{"formula": "Ca₃Au₂", "sg": "R3̄", "xc": "r2SCAN", "remark": "metallic, and in good metals electrons carry most of the heat", "bulk over shear modulus": 2.59, "longitudinal sound speed [km/s]": 3.19, "transverse sound speed [km/s]": 1.61, "mean sound speed [km/s]": 1.81, "Debye temperature [K]": 178, "minimum lattice thermal conductivity [W/(m K)]": 0.39}
{"formula": "Fr₂YCuBr₆", "sg": "Fm3̄m", "xc": "HSE06", "calculated least direct gap [eV]": 4.36, "calculated band gap with spin-orbit coupling [eV]": 4.04, "calculated least direct gap with spin-orbit coupling [eV]": 4.31}
{"formula": "C₈H₂₃Cl₂N₃V", "sg": "Cc", "xc": "r2SCAN+rVV10", "electron mass (along c) [m_e]": 10}
{"formula": "FrSbO₃", "sg": "R3̄", "xc": "r2SCAN+rVV10", "mean Bader basin volume (Fr) [Å³]": 43.5, "mean Bader basin volume (Sb) [Å³]": 9.4, "mean Bader basin volume (O) [Å³]": 16.5}
{"formula": "Cs2ThCl8", "sg": "C2/m", "xc": "r2SCAN+rVV10", "calculated least direct gap with spin-orbit coupling [eV]": 3.24}
{"formula": "Sr₂Au₂Bi", "sg": "Immm", "xc": "r2SCAN+rVV10", "mean interband ε2 from 800 to 2500 nm": 10}
{"formula": "Fe₅Ga", "sg": "C2/m", "xc": "r2SCAN", "nearest neighbours (Fe–Fe) [Å]": 2.43, "nearest neighbours (Fe–Ga) [Å]": 2.51}
{"formula": "BaLaNpO₆", "sg": "P3̄1c", "xc": "r2SCAN shifted to the HSE06 gap", "refractive index at long wavelengths": 1.97, "electronic permittivity": 3.90, "refractive index at 589 nm": 2.03, "birefringence at long wavelengths": 0.148, "birefringence at 589 nm": 0.163, "Abbe number": 21}
{"formula": "CsNaGe₂", "sg": "P2₁/c", "xc": "r2SCAN", "distance to the next valence band [eV]": 0.00}
{"formula": "Ti₄PN₂", "sg": "Cmcm", "xc": "r2SCAN", "mean Bader basin volume (Ti) [Å³]": 9.6, "mean Bader basin volume (P) [Å³]": 20.6, "mean Bader basin volume (N) [Å³]": 11.7}
{"formula": "Sr2Au4SnSi3", "sg": "P-4m2", "xc": "r2SCAN", "reflectance (450 nm) [%]": 46, "reflectance (550 nm) [%]": 44, "reflectance (633 nm) [%]": 52, "reflectance (650 nm) [%]": 53}
{"formula": "SrVO₂(SeO₃)F", "sg": "Pbca", "xc": "r2SCAN shifted to the HSE06 gap", "refractive index at long wavelengths": 1.92, "electronic permittivity": 3.69, "refractive index at 589 nm": 1.97, "birefringence at long wavelengths": 0.173, "birefringence at 589 nm": 0.199, "Abbe number": 25}